DFT results

Ag on the W site at the (112)[1-10] symmetric tilt grain boundary in C11b WSi2, solute concentration at the boundary of 1 atom/0.82 nm² by RPBE (remark: not checked against measurements) → E_seg at the most stable segregation site, relative to a substitutional site in bulk WSi2 (negative if bound) -0.94 eV
B substituting for Si at the coincidence interface of tetragonal WSi2(110) with Si-terminated 3C-SiC(111), substituting for Si 0.9 Å from the interface plane, one solute atom per 0.71 nm², matched at 4:9 surface cells, rotated by 0.2°, SiC strained by -1.7% and -2.5% by r2SCAN meta-GGA (remark: not checked against measurements; an idealized interface, with no sites tried inside the SiC) → segregation energy E_seg (zero: solute substituting in bulk WSi2, negative: bound) 0.37 eV